Simulation summary

We ran PBE0-D3(BJ)//ωB97X-D3(BJ) on gas-phase ligand exchange between Ta(CH₃O)₂(CH₃)₃ and Al(CH₃)₃ to form Ta(CH₃O)(CH₃)₄ and Al(CH₃O)(CH₃)₂ (remark: not checked against measurements) and found that its ΔH of reaction at 298 K is 61.9 kJ mol⁻¹. When N_O–N_O in rock-salt MgO (charge +2, D2h symmetry, atom: one of the defect's two N, with 1 N and 4 Mg as neighbours) is calculated with DFT-r2SCAN, the ωE (stiffest axis, all other atoms clamped) is 939 cm^-1, the Einstein wavenumber along the intermediate principal axis (all other atoms fixed) is 606 cm^-1 and the ν̃_E (softest axis, all other atoms fixed) is 386 cm^-1. We ran DFT-HSE06 on interstitial O near the interface of SiO2 on the polar faces of 4H-SiC (0.3 Å into the 4H-SiC from interface 1, the Si face, (0001), of 4H-SiC against SiO2, bonded to 1 C + 1 Si at charge 0, bonded to 4 Si at charge -2) (remark: one site in one model; one charge is only metastable; its depth differs with its charge; this method missed its lab check; includes rebonding) and found that its ΔQ (0/-2) is 17.1 amu^½ Å. We ran DFT-r2SCAN on an O atom (bonded to 2 In, 1 Ga and 1 Zn; 3.67 Å from the defect) at an O vacancy (charge 0; the missing O was bonded to 2 In and 1 Ga; nearest metals Ga at 1.6 Å, In at 1.8 Å, In at 2.5 Å, In at 3.3 Å and In at 3.5 Å) in amorphous In-Ga-Zn oxide (In:Ga:Zn = 4:1:1) (remark: not checked against measurements; a learned potential made the glass; with the core hole its sign may differ) and found that its initial-state O 1s binding energy relative to the average for oxygen in the defect-free film is 0.26 eV and its defect-induced initial-state shift in the O 1s binding energy of the same atom is 0.08 eV. We ran ωB97X-D3(BJ) on the gas-phase abstraction MoH2(EtCp)2 + CH3 → MoH(EtCp)2 + CH4 and found that its ΔS of reaction at 1 bar and 298 K is -6.6 J/(mol K) and its ΣZPE(products) − ΣZPE(reactants) is 14.5 kJ mol⁻¹. When the band of the Hf-N stretch of NH bonded to Al and Hf (mixed with the Hf-N stretch of NH2 bonded to Hf; one mode per cell) at the reacting site before the step N-H* + N-Hf(NH2)3* → (N)2Hf(NH2)2* + NH3 (earlier: HfCl4 binds at N-H and loses Cl as HCl, then NH3 replaces the grafted group's Cl with NH2, releasing HCl (three times)) on AlN(10-10) with all Al on-top sites singly occupied by NH₂ and all N on-top sites by H (0.9 nm² cell) is calculated with DFT-PBEsol (remark: another conformer than in r2SCAN+rVV10), the mean internuclear distance r of the bonds taking part in the stretch is 2.038 Å. When a single Rh adatom on one-layer MoTe₂ is calculated with r2SCAN+rVV10 (remark: this method missed its lab check on metal adatoms), the Eb of the adatom relative to the free atom (negative = bound) is -3.065 eV. We ran harmonic transition-state theory on optB88-vdW//rev-vdW-DF2 on the reaction Ru(Me-amd)2(CO)2* → Ru(Me-amd)2(CO)* + CO* on Al-terminated RuAl(100) precovered with 2.5 CH3 per nm² (1.61 nm² cell, Me-amd: N,N'-dimethylacetamidinate) (remark: the same calculation in rev-vdW-DF2 missed its lab check on clean surfaces' barriers; the barrier may be far too high, as the path may not begin at the reactant's lowest pose; the saddle has no imaginary mode on a rigid slab; DFT didn't follow the whole path; may be too fast, as any rise to the separated fragments isn't counted) and found that its log₁₀ of the forward rate constant kf (s⁻¹) at 200 °C is -0.5, its log₁₀ of the forward rate constant kf (s⁻¹) at 300 °C is 1.8 and its log₁₀ of the forward rate constant kf (s⁻¹) at 400 °C is 3.4.